Simulation summary

HSE06 hybrid DFT gives Ta4Cu2O11 (C2/c, monoclinic) (temperature: 300) a mean lattice thermal conductivity with one isotope of each element at 300 K by the Boltzmann equation in HSE06 of 2.70 W/(m K), a share of the heat-carrying phonons' scattering that is by four-phonon collisions at 300 K by the Boltzmann equation in HSE06 of 14.1 % and a free path beyond which half of the heat is carried at 300 K by the Boltzmann equation in HSE06 of 8.0 nm.
HSE06 hybrid DFT gives Be5CO5 (Imm2, orthorhombic) (temperature: 300, grain: 20) a mean lattice thermal conductivity with one isotope of each element at 300 K by the Boltzmann equation in HSE06 of 35.71 W/(m K), a share of the heat-carrying phonons' scattering that is by four-phonon collisions at 300 K by the Boltzmann equation in HSE06 of 13.9 % and a free path beyond which half of the heat is carried at 300 K by the Boltzmann equation in HSE06 of 45.4 nm.
HSE06 hybrid DFT gives ordered Ga0.2Al0.8P (Cmc2_1, orthorhombic) (temperature: 300, grain: 20) a mean lattice thermal conductivity with one isotope of each element at 300 K by the Boltzmann equation in HSE06 of 40.89 W/(m K), a share of the heat-carrying phonons' scattering that is by four-phonon collisions at 300 K by the Boltzmann equation in HSE06 of 6.2 % and a free path beyond which half of the heat is carried at 300 K by the Boltzmann equation in HSE06 of 266.6 nm.